First-principles data

compound  case  method  remark  result
H loss from CH3CHCHC* to give CH2CHCHC* and H* on Si-terminated C49-TiSi2(021) (a axis shortest, b axis longest)  -  r2SCAN+rVV10//rev-vdW-DF2  not checked against measurements  reaction energy with each species adsorbed separately -0.08 eV
amorphous SiO2 with 4.1 OH/nm²  reaction Ru(C6H6)(chd) → Ru(C6H6)* + chd (Ru(C6H6)(chd) = (benzene)(1,3-cyclohexadiene)ruthenium) at a full inhibitor layer of bis(dimethylamino)dimethylsilane (bound by SiMe2(NMe2)2 + H* → SiC4H12N* + C2H7N; 2.1 per nm²), less one molecule per cell,, 1.45 nm² supercell  HSE06-D3(BJ)//r2SCAN+rVV10  not checked against measurements; one patch of a glass that a learned potential made; other bonds change too; the reference layer relaxed to a lower form; the slab has a lower form  net reaction energy with reactants and products at infinite separation 1.45 eV
cleavage of hydrogen from surface-bound CHCHCHCH, with CHCHCHC and H both staying adsorbed, on tetragonal MoSi2(112) terminated by silicon  -  RPBE//rev-vdW-DF2  not checked against measurements  reaction energy with each species adsorbed separately -0.28 eV
the reaction CH3C(CH)CH2* + O* → CH3C(CH)CH* + OH* on Mo(110)  -  optB88-vdW//rev-vdW-DF2  not checked against measurements  reaction energy with each species adsorbed separately 0.69 eV
the reaction CH2CHCH2* → CH2CHCH* + H* on Ru(0001)  -  r2SCAN+rVV10//rev-vdW-DF2  not checked against measurements  reaction energy with each species adsorbed separately -0.40 eV
amorphous Si28B6P4O75 (BPSG, 3 B : 2 P : 14 Si)  reaction Si-O + NH3 → Si-NH2 + H-O of one molecule with one Si-O bond, at one 1.63 Å bond selected for a low transition-state energy, attacked Si coordinated by 4 O, leaving O by 1 P and 1 Si, Si–O–P angle 151°  rev-vdW-DF2 on r2SCAN+rVV10 geometries  the same calculation in r2SCAN+rVV10 missed its lab check on reaction energies; the glass is a bond-switching model  energy of the product minus that of the free molecule plus the empty glass -0.01 eV
reaction Mo((CH3)3CN)2(N(CH3)2)(NH3)* → Mo((CH3)3CN)2(HN(CH3)2)(NH2)* on Mo/N-terminated β-Mo2N(001)  -  optB88-vdW//rev-vdW-DF2  this method puts whole depositions too far uphill; the program warned about an electronic state  reaction energy with each species adsorbed separately -0.12 eV
clean (10-10)-oriented GaN surface  reaction Mg (adatom) + Ga (top layer) → Mg (top layer) + Ga (adatom) (an adatom's exchange into the top layer), 1.32 nm² surface cell  RPBE//r2SCAN+rVV10  not checked against measurements  reaction energy ΔE -1.04 eV